Simulation summary

HfSn2GeO8 (Cmm2, no. 35), neutral Sn vacancy (V_{Sn}) (site 2 of 2), 24 atoms/cell
functional: DFT-LDA
total magnetization of the cell: 3.927 μB
largest local spin magnetic moment μ_spin: 0.564 μB

HfNBr (Pmmn), neutral Hf vacancy, 24-atom cell
functional: DFT-LDA
total magnetization of the cell: 0.002 μB
largest local spin magnetic moment μ_spin: 0.002 μB

CdSnF6 (R-3, no. 148), neutral Cd-on-Sn antisite defect (Cd_{Sn}), 32-atom simulation cell, +1.2% equibiaxial strain parallel to (0001)
functional: DFT (PBEsol)
remark: doubtful
total magnetization of the cell: 2 μB

Al7As4Sb3 (R3m, no. 160), neutral Al vacancy (V_{Al}) (site 2 of 7), 42 atoms/cell
functional: DFT (PBEsol)
remark: doubtful
total magnetization of the cell: 0.225 μB
largest local spin magnetic moment μ_spin: 0.036 μB

CaHF (F-43m, no. 216), Y-on-Ca substitution (Y_{Ca}), substituted fraction x = 1/8
functional: DFT-LDA
total magnetization of the cell: 0.991 μB
largest local spin magnetic moment μ_spin: 0.219 μB

Ga2CS (P3m1, no. 156), neutral Ga vacancy (V_{Ga}) (3-fold site), (0001) biaxial strain ε = +2% (indexed on the ordered crystal's axes), 36 atoms per cell
functional: PBE+D3
remark: doubtful
total magnetization of the cell: 0.500 μB
largest local spin magnetic moment μ_spin: 0.117 μB

GeSe, As-on-Se substitution (As_{Se}) in a sheet, in-plane biaxial strain ε = -1%, substitution fraction 1/16
functional: DFT (PBE)
total magnetization of the cell: 1 μB
largest local spin magnetic moment μ_spin: 0.182 μB

ordered Mg0.4Zn0.6O (R-3m, no. 166), Cu-on-Zn substitution (Cu_{Zn}) (site 2 of 2), substituted fraction x = 1/12
functional: r2SCAN meta-GGA
total magnetization of the cell: 1 μB
largest local spin magnetic moment μ_spin: 0.630 μB

MoSeTe (P-6m2), neutral Se-on-Mo antisite (next to 6 Se), 24-atom cell
functional: HSE06 hybrid DFT
remark: doubtful
total magnetization of the cell: 0.003 μB

InAl2N3 (P63mc), O substituting for N (next to 1 Al and 3 In), 1 in 18
functional: DFT (PBEsol)
remark: doubtful
total magnetization of the cell: 0.440 μB
largest local spin magnetic moment μ_spin: 0.048 μB

stannite Cu2HgSnSe4, Mn-on-Cu substitution (Mn_{Cu}), with 25% manganese
functional: DFT (PBE)
remark: doubtful: the moment doesn't fit the electron count, so bands are partly filled on this k-mesh
total magnetization of the cell: 4.313 μB
largest local spin magnetic moment μ_spin: 3.978 μB

MgHgIn4S8 (F-43m, no. 216), Au-on-Hg substitution (Au_{Hg}), substituted fraction x = 1/4
functional: r2SCAN meta-GGA
total magnetization of the cell: 1 μB
largest local spin magnetic moment μ_spin: 0.193 μB

alpha-Si3N4 (P31c), Se substituting for N (site 3 of 4), 1 in 16
functional: DFT (PBEsol)
total magnetization of the cell: 1 μB
largest local spin magnetic moment μ_spin: 0.172 μB

In2GeSiO7 (Cm, no. 8), Mg-on-In substitution (Mg_{In}), with 25% magnesium
functional: DFT (PBEsol)
total magnetization of the cell: 1 μB
largest local spin magnetic moment μ_spin: 0.174 μB

Cd2Hg2SeTe3 (P3m1, no. 156), I-on-Se substitution (I_{Se}), substituted fraction x = 1/4
functional: DFT (PBEsol)
remark: doubtful
total magnetization of the cell: 0.463 μB
largest local spin magnetic moment μ_spin: 0.033 μB

CsCaYTe3 (Cmcm, no. 63), Bi-on-Te substitution (Bi_{Te}) (4-fold site), substituted fraction x = 1/18
functional: DFT (PBE)
total magnetization of the cell: 1.002 μB
largest local spin magnetic moment μ_spin: 0.320 μB